Computed values

pristine (010) facet of Pnma NiSi (smallest lattice constant b), surface Ni atom (bonded to H and 3 Si, and to Si of the adsorbate; 0.2 Å above the adsorbate-free surface's top heavy atom) beside intact adsorbed SiH2, coverage = 0.89/nm2
functional: r2SCAN ΔSCF on r2SCAN+rVV10 geometries
remark: its lab check passed, but had no case like this; the thin slab distorts; the surface is metastable, as it has a lower form; at best metastable, as a reacted form is lower; a bond of the surface opens
ΔEB(Ni 2p3/2) relative to the substrate line: -0.90 eV
initial-state Ni 2p3/2 chemical shift referenced to the substrate signal: -0.92 eV
core-hole screening contribution to the Ni 2p3/2 BE shift relative to the substrate signal: 0.02 eV

bare (111)-oriented nickel surface, surface Ni atom (bonded to 9 Ni, and to S of the adsorbate; 0.1 Å above the adsorbate-free surface's top heavy atom; one of 2 alike) beside reacted EtSH (split into C2H5S (on Ni) and H (on Ni)), coverage = 1.20/nm2
functional: RPBE ΔSCF on r2SCAN+rVV10 geometries
remark: its lab check passed, but had no case like this; other products may be lower; about the mean of a spin-split line
ΔEB(Ni 2p3/2) relative to the substrate line: -0.05 eV

hydroxyl-covered monoclinic HfO2(-111) with OH densities of 2.3 nm⁻² (terminal) and 2.3 nm⁻² (bridging), Ni atom (in C3NiO3; bonded to 3 C, and to O of the surface) of the adsorbed product of the step Ni(CO)4 → Ni(CO)3* + CO, coverage = 0.76/nm2
functional: HSE06 ΔSCF on r2SCAN+rVV10 geometries
remark: not checked against measurements; the product may have lower forms; less sure for a transition metal in a compound
nickel 2p3/2 core-electron binding energy shift (ΔCEBE) from Ni bonded to 4 C in gaseous Ni(CO)4: -1.95 eV